Calculated properties

Calculations on NaErP2S6 (space group P-1, triclinic) with r2SCAN meta-GGA yield an atomic volume of 22.4 Å³ per atom. Calculations on TiRh5 (space group Cmmm) with r2SCAN meta-GGA yield a ρ_calc of 11.20 g cm⁻³, an E_compound − E_competing phases of 23 meV atom⁻¹, a cohesive energy of 5.75 eV per atom and a total density of states (TDOS) at E_F of 1.05 per eV per atom. With r2SCAN meta-GGA, we obtain for Cu2CdIn2Se5 (space group C2221, orthorhombic) an incompressibility of 59 GPa. With r2SCAN meta-GGA, we obtain for the (110) face of ZrNiBC (space group P4/nmm, tetragonal) (spin polarization neglected) an E_surf of 2.03 J/m^2. Calculations on cubic Y2O3 (space group Ia-3) (ion: O, by: vacancy, directions: 3) with r2SCAN (on a learned potential's structures, which DFT didn't relax again where its forces were small, with any size correction from that potential's own relaxations) (remark: here with no correction for the supercell's size) yield a 3D O vacancy migration barrier of 1.00 eV. With r2SCAN meta-GGA, we obtain for SrNi4O8 (space group R-3m, rhombohedral) an incompressibility of 103 GPa. With r2SCAN+U, scaled to measurement, we obtain for ZnBeS2 (space group R3m, rhombohedral) a photoluminescence (PL) emission energy of divalent manganese from r2SCAN with a Hubbard U correction of 2.02 eV. Calculations on the (101) face of AgMoO2(AsO4) (space group Pnma, orthorhombic) with r2SCAN meta-GGA (remark: perhaps lowered by a distortion) yield an E_surf of 0.39 J/m^2.